Computed values

compound; space group; system; functional; result
monoclinic WAlO4; #12; -; MS0; calculated minimum direct band gap 1.333 eV
tetragonal Al2BP2As(100); #119; film thickness 9.1 Å; r2SCAN; electron affinity χ 5.03 eV
trigonal SrBeSbH(11-20); #156; film thickness 12.6 Å; r2SCAN; ionisation energy 4.37 eV
B11 TiAu; P4/nmm; Ag substituting for Au, 6.25% Ag; r²SCAN+SOC; electronic DOS in a window of about ±0.4 eV centered on the Fermi energy 0.536 states/eV per atom